Simulation summary

Calculations on V migration by the interstitial mechanism in BN (space group F-43m) (zinc-blende, charge +2, unpaired electrons: 3) with r²SCAN (remark: If the spin changes on the way, to 1 unpaired electrons, the barrier in r2SCAN could be as low as 1.42 eV; If the spin changes on the way, to 1 unpaired electrons, the barrier in HSE06 could be as low as 1.44 eV) yield a migration barrier for 3D diffusion of 2.17 eV.
Calculations on the Ru2CaBa3O9(01-11) surface (space group P-3m1, no. 164) (O termination above Ba3O, from the bulk band edges) with HSE06 yield an E_vac − E_CBM of 1.9 eV.
Calculations on an antimony atom occupying a tin lattice site in SnBeAg2Se4 (space group I-4, no. 82) with r2SCAN+rVV10 with HSE06 band edges yield an E(+1/0) - E_VBM of 0.82 eV, an E_CBM - E(+1/0) of 0.61 eV, an E(0/-1) - E_VBM of 1.26 eV and an E_CBM - E(0/-1) of 0.18 eV.
With r²SCAN, we obtain for a self-trapped electron in Ba2InTaO6 (space group Fm-3m) a self-trapping energy of 0.62 eV, a level position below the CBM of 1.58 eV and a distortion energy E_dist of 0.96 eV.
Calculations on the (110) surface of Y2Au2In (space group P4/mbm) (ending in half a plane of In over Y) with r²SCAN yield a direction-averaged surface stress (tensile positive) of 0.5 N/m.
Calculations on the Ti7AlN8(3 1 1) surface (space group Fm-3m, no. 225) (half a layer of Ti termination above 4 N) with r²SCAN yield a vacuum work function of 2.9 eV.
With r2SCAN+rVV10, we obtain for a randomly mixed alloy of ZnSn0.75Ge0.25As2 (space group I-42d, no. 122) an average tin–arsenic nearest-neighbour (NN) separation of 2.61 Å and an average germanium–arsenic nearest-neighbour (NN) separation of 2.46 Å.
Calculations on a nitrogen atom occupying a sulfur lattice site in NbAg3Se2S2 (space group Cmm2, no. 35) with HSE06 yield an E(0/-1) - E_VBM of 0.55 eV and an E_CBM - E(0/-1) of 1.73 eV.
Calculations on the sulfur-nitrogen pair (S_N–N_i) in wurtzite AlN (space group P6_3mc, no. 186) with r²SCAN yield a metastable E(0/-1) - E_VBM of 4.60 eV.
Calculations on the GdRbTe4(1 0 1) surface (space group P4/nbm, no. 125) (Te termination above Te) with r2SCAN+rVV10 yield an E_surf of 0.5 J m-2.
With r²SCAN, we obtain for a neutral indium monovacancy in L21 InPd2Y (In-rich conditions) (remark: ends as Pd on In's site beside a vacancy of Pd) an unrelaxed formation energy E_f of 2.84 eV and a variation of the total magnetic moment of 0.0 μB.
Calculations on the AlIr3Y2(0001) surface (space group R-3m, no. 166) (half a layer of Al termination above Y) with r²SCAN yield a change in distance of the outermost Al atoms from the slab midplane on relaxation of -0.14 Å.
With HSE06, we obtain for the beryllium-tin pair (Be_Ga–Sn_Ga) in zinc-blende GaAs (space group F-43m, no. 216) a net spin magnetic moment ms at defect charge 0 of 0 μB.
Calculations on the dilute limit of Al doping in Sn2Ti6O (space group P-3m1, no. 164) with r²SCAN (remark: it replaces Sn) yield a heat of solution ΔH_sol at the solubility limit of 0.04 eV and a misfit volume ΔV of -4.3 Å³ per solute atom.
With r2SCAN+rVV10, we obtain for the C16H20Cl2FeMnN6O2(0 1 0) surface (space group P-1, no. 2) (H termination above N) a change in distance of the outermost H atoms from the slab midplane on relaxation of 0.05 Å.
Calculations on the FeB4(0 1 0) surface (space group Pnnm, no. 58) (half a layer of B termination above Fe) with r²SCAN yield a vacuum work function of 3.8 eV.